| Crystal | Space group | Method | Other spins edge below the valence band top [eV] | Other spins edge above the conduction band bottom [eV] |
|---|---|---|---|---|
| In3VO6 | R-3 | r2SCAN+U | 2.09 | 0.10 |